First-principles data

rev-vdW-DF2 predicts that the band of the wag of H bonded to B and Si (mixed with the motion of the slab's own bonds; twist of BH2 bonded to two Si; one mode per cell) at the reacting site after the step B2H6(g) → BH3* + BH3(g) (at the two atoms of one dimer (bare Si and bare Si)) on otherwise H-covered Si(001)-2×1 (2.4 nm² cell) (remark: not checked against measurements; the product may have lower forms; less sure, as it couples to atoms that were held) has an IR intensity per cell with the field normal to the surface of 0.0 km/mol.
rev-vdW-DF2 gives the band of the O-H stretch of OH bonded to Ru and Si (one mode per cell) at the reacting site after the step O-H* + Ru(EtCp)(dmpd) → O-Ru(EtCp)* + Hdmpd (dmpd = 2,4-dimethylpentadienyl) on α-cristobalite SiO2(101) with 4.9 single silanols per nm² (1.6 nm² cell) (remark: not checked against measurements; the product may have lower forms) an IR intensity per cell with the field normal to the surface of 6.4 km/mol.